Computed values

BiK₂Rb (P-6m2, hexagonal) by r2SCAN+D4 → conduction-band effective mass 0.11 m_e
H₂ILa (P-3m1, trigonal), freestanding sheet, 2 monolayers by MS-PBEl → conduction-band effective mass 1.22 m_e
CSSe₂Tl₂ (Cc, monoclinic) by PBEsol (remark: doubtful) → conduction-band effective mass 0.62 m_e
Au₄CsRb₃ (R-3m, rhombohedral) by HISS → conduction-band effective mass 0.26 m_e
CdCl₆V₂ (C2/m, monoclinic), freestanding sheet, 2 monolayers by HSE06 (remark: not the ground state) → conduction-band effective mass 0.59 m_e
PtS₆Sn₂ (C2/m, monoclinic) by r2SCAN+D3(BJ)+SOC → conduction-band effective mass 0.48 m_e
Ag₂I₆Te (R-3, rhombohedral) by PBEsol+D3 (remark: doubtful) → conduction-band effective mass 0.84 m_e
AsCuK₄LiSb (Cm, monoclinic) by PBEsol+D3 → conduction-band effective mass 0.24 m_e
Mg₄O₁₆TeW₃ (C2, monoclinic) by PBEsol → conduction-band effective mass 1.60 m_e
BaF₆Si (Fm-3m, cubic) by PBEsol → conduction-band effective mass 0.61 m_e
InGa2Te3 (Cm), sheet, 1 layer by rVV10 → conduction-band effective mass 0.24 m_e
Ge₂STe (Pmc2₁, orthorhombic), freestanding sheet, 1 ML by rVV10 → conduction-band effective mass 0.21 m_e
Fe₄Ge₅Si₃ (C2, monoclinic) by r2SCAN (remark: doubtful) → conduction-band effective mass 7.67 m_e
B₂K₄LiNaP₄ (Cm, monoclinic) by AM05 → conduction-band effective mass 0.88 m_e
SiC (R3m), sheet, 2 layers by r2SCAN+rVV10 → conduction-band effective mass 0.52 m_e
AlNbO₄ (P2/c, monoclinic) by TASK → conduction-band effective mass 1.63 m_e
FH₄Na₅ (C2/m, monoclinic) by MS-B86bl → conduction-band effective mass 0.57 m_e
AuLaO₃ (P2₁/m, monoclinic) by r2SCAN+rVV10 (remark: doubtful) → conduction-band effective mass 1.89 m_e
Al₃In₂LiS₄Se₄ (P-4, tetragonal) by PBEsol → conduction-band effective mass 0.22 m_e
InSbTe₃ (Pnma, orthorhombic), freestanding sheet, 2 monolayers by rVV10 → conduction-band effective mass 0.34 m_e
MoS₄Te₂W₂ (Cm, monoclinic) by LDA → conduction-band effective mass 0.61 m_e
N₂S₂SeY₄ (C2/m, monoclinic) by r2SCAN → conduction-band effective mass 1.14 m_e
Bi₂Ni₄Sb₂Zr₃ (I-42m, tetragonal) by PBEsol → conduction-band effective mass 0.49 m_e
NaPRb₂ (P6₃/mmc, hexagonal) by r2SCAN → conduction-band effective mass 0.17 m_e